According to DFT-PBEsol, orthorhombic Ca3Cu2O5 in Immm, #71 has an elastic Debye temperature of 564.0 K.

At the DFT-PBEsol level, tetragonal TiIn3 in I4/mmm, #139 shows an elastic Debye temperature of 295.4 K.

According to PET-OMAD-S (machine-learned potential), La2AgAuSi2 in C2/m has an elastic Debye temperature of 257.7 K.

According to DFT-PBEsol, Rb2NaRhBr6 in P-3m1 has an elastic Debye temperature of 121.4 K.

At the DFT-PBEsol level, orthorhombic HfZrSn in Pnma, #62 shows an elastic Debye temperature of 282.9 K.

According to DFT-PBEsol, MoCoNi2Si5 in Imm2 has an elastic Debye temperature of 488.8 K.

At the DFT-PBEsol level, orthorhombic HfTi2Sb in Cmcm, #63 shows an elastic Debye temperature of 283.6 K.

According to DFT-r2SCAN, orthorhombic HfZrNb2Sn2 in Fmm2, #42 has an elastic Debye temperature of 270.3 K.